Ru3Rh(100) (space group #44) (d_slab = 8.1 Å) was studied in optB88-vdW, where its electronic DOS in a window of about ±0.2 eV centered on the Fermi energy equals 1.547 states/eV per atom.
Within DFT-PBEsol, Zr2Co2Au(100) (space group #127) (d_slab = 10.3 Å) is found to have an electronic DOS in a window of about ±0.2 eV centered on the Fermi energy of 1.111 states/eV per atom.
The (11-20) surface of CuGePSe (space group R3m) (13.4 Å film) was studied in DFT-r2SCAN, where its electronic DOS in a window of about ±0.2 eV centered on the Fermi energy equals 0.129 states/eV per atom.
Within DFT-r2SCAN, the (100) surface of Sn2Ge3C (space group Imm2) (5.8 Å film) is found to have an electronic DOS in a window of about ±0.2 eV centered on the Fermi energy of 0.308 states/eV per atom.
ScHfSn(100) (space group #129) (d_slab = 6.3 Å) was studied in rev-vdW-DF2, where its electronic DOS in a window of about ±0.2 eV centered on the Fermi energy equals 1.332 states/eV per atom.
Within DFT-HSE06, Ti2WGe2 (space group #127) is found to have an electronic DOS in a window of about ±0.2 eV centered on the Fermi energy of 0.266 states/eV per atom.
Within DFT-r2SCAN, Ni2Cu(101) (space group #141) (d_slab = 10.3 Å) is found to have an electronic DOS in a window of about ±0.2 eV centered on the Fermi energy of 0.858 states/eV per atom, a DOS spin polarization near E_F of -70.59 % and a maximum atom-resolved spin moment of 0.874 μB.
Within r²SCAN+rVV10, TaW3 (space group #71) is found to have an electronic DOS in a window of about ±0.2 eV centered on the Fermi energy of 0.348 states/eV per atom and a ⟨v_F⟩ of 7.930 10⁵ m/s.
VPd2Zn(110) (space group #123) (d_slab = 5.8 Å) was studied in DFT-HSE06, where its electronic DOS in a window of about ±0.2 eV centered on the Fermi energy equals 0.476 states/eV per atom.
The (10-10) surface of ScS (space group P63/mmc) (12.3 Å film) was studied in DFT-r2SCAN, where its electronic DOS in a window of about ±0.2 eV centered on the Fermi energy equals 0.597 states/eV per atom.
Within DFT (LDA), LuNiAl2(110) (space group #63) (d_slab = 11.1 Å) is found to have an electronic DOS in a window of about ±0.2 eV centered on the Fermi energy of 0.623 states/eV per atom.
Zr2NbIn(110) (space group #123) (d_slab = 5.0 Å) was studied in DFT-HSE06, where its electronic DOS in a window of about ±0.2 eV centered on the Fermi energy equals 0.924 states/eV per atom.